Calculated properties

crystal, symmetry, case, method, remark, result
CuAu-type NbIr, -, "substitutional Lu on the Nb site (Lu_Nb), 12.5% Lu doping", r²SCAN, -, lattice constant a 2.921 Å; length of lattice vector c 3.795 Å; average of the 12 shortest interatomic distances from the doping site 2.906 Å; per-atom volume change ΔV/V_0 2.185 %
IrRh2In4, -, "(10-11)-oriented slab, ≈8-Å-thick layer with the outermost In substituted by Pb, indices in the ordered crystal's lattice basis", r²SCAN, -, WF 4.22 eV
Sc4IrCu2Zn, "R-3m, #166", "neutral Sc-site vacancy (V_Sc) (14-fold site), relative to the pure elements, supercell of 32 atoms", HSE, doubtful: it includes the strain energy of another functional's geometry, ΔE_f 3.02 eV
BeAg2I4, "I-42m, #121", "(101) slab, 5.6-Å-thick slab", SevenNet-0 (machine-learned potential), -, surface energy γ 0.04 J m⁻²
Ni2InBi, "P-6m2, #187", "substitutional Ge on the Bi site (Ge_Bi) (site 1 of 2), on 1 of 9 sublattice sites", r2SCAN+SOC, -, "near-Fermi-level density of states (DOS, window half-width ≈ 0.4 eV) 0.603 states/eV per atom"
LaIr2Al2, -, "(100)-oriented slab, ≈8-Å-thick layer with the outermost Al substituted by Cd, indices in the ordered crystal's lattice basis", HSE, -, theoretical bandgap energy 0.00 eV
Ti2TeSe6, "C2/m, #12", "atomically thin sheet, 3L", MS-B86bl, -, ionization energy 5.20 eV
Ta2AgCuAl2, "Pm, #6", "substitutional W on the Ta site (W_Ta) (next to 2 Ag, 7 Al, 3 Cu and 4 Ta), on 1 of 12 sublattice sites", r2SCAN+D3(BJ)-ATM, "doubtful: the average over energy may be far from the value at the Fermi level itself, and can even change the other way", "near-Fermi-level density of states (DOS, window half-width ≈ 0.4 eV) 0.512 states/eV per atom"
Nb3Si2, "P4/mbm, #127", "substitutional Cd on the Nb site (Cd_Nb) (4-fold site), on 1 of 18 sublattice sites", r2SCAN-L, -, substitution energy E_sub 1.53 eV
HfAs, "Cmcm, #63", "(001) slab, 10.9-Å-thick slab", HSE, -, "near-Fermi-level density of states (DOS, window half-width ≈ 0.2 eV) 0.307 states/eV per atom"
In4Al2P3Sb3, Cm, -, GGA-PBEsol, -, mean atomic volume 28.0 Å3/atom
Ta2Nb5, R-3m, -, r²SCAN, -, lattice constant a 4.671 Å; length of lattice vector c 20.04 Å; crystal density 10.87 g/cc; nearest-neighbor distance averaged over all atoms 2.847 Å; shortest nearest-neighbor distance 2.837 Å
RbAgI2, "I-4m2, #119", "(100) slab, 6.7-Å-thick slab", r²SCAN, doubtful: the cell's symmetry or starting geometry may have kept it from a lower structure, CBM depth below vacuum 2.11 eV
Zn2SiO4, I-42d, "W substituting for Si, 1 in 4", GGA-PBEsol, -, substitution energy E_sub 5.50 eV
Sc4InGaON5, P1, close pair, mBEEF, doubtful: it includes the strain energy of another functional's geometry, pair interaction energy (negative = attractive) 0.411 eV
TaWMo2, P4/mmm, "neutral Ta vacancy, 32-atom cell", r²SCAN, -, "near-Fermi-level density of states (DOS, window half-width ≈ 0.4 eV) 0.603 states/eV per atom"
Sn2Ge6Se6TeS, "Imm2, #44", -, PET-OMat-S (machine-learned potential), doubtful: the cell and its end members may not have kept one structure, formation energy referenced to the Amm2 phases of SnGe3Se3Te and SnGe3Se3S 4.888 meV atom⁻¹
Sr3BeN2O, "P4/mmm, #123", -, DFT-LDA, doubtful: it includes the strain energy of another functional's geometry, formation energy -1.65 eV per atom
CuSn2, "Fm-3m, #225", "(111) slab, 7.4-Å-thick slab", GGA-PBEsol, -, surface energy γ 0.54 J m⁻²
TbRu3B2, "P6/mmm, #191", "substitutional O on the B site (O_B), 16.7% O doping", GGA-PBEsol, -, lattice constant a 5.464 Å; length of lattice vector c 2.961 Å; average of the 6 shortest interatomic distances from the doping site 2.146 Å; per-atom volume change ΔV/V_0 -0.105 %
Sc6Te5, C2/m, -, PET-OMat-S (machine-learned potential), -, mean atomic volume 25.9 Å3/atom
Hf4MoPd3, P4/mmm, -, SOGGA, -, "near-Fermi-level density of states (DOS, window half-width ≈ 0.2 eV) 0.872 states/eV per atom"
Hg3S2Se, "Cmc21, #36", "(010) slab, 3.6-Å-thick slab", r²SCAN, -, surface energy γ 0.17 J m⁻²
ZrTi2WN2, Amm2, -, PET-OMAD-S (machine-learned potential), -, mean atomic volume 12.8 Å3/atom